{"formula": "IrFeSr4O8", "sg": "Cmmm", "xc": "r²SCAN+U", "field gradient Vzz (Ir) [×10²¹ V/m²]": -20.2, "field gradient's asymmetry (Ir)": 0.07, "quadrupole coupling size (Ir) [MHz]": 398, "highest NQR line (Ir) [MHz]": 199}
{"formula": "InAu3Mg5", "sg": "P63/mcm", "xc": "DFT (r2SCAN)", "field gradient Vzz (Au) [×10²¹ V/m²]": -10.8, "field gradient's asymmetry (Au)": 0.99, "quadrupole coupling size (Au) [MHz]": 143, "highest NQR line (Au) [MHz]": 82.2}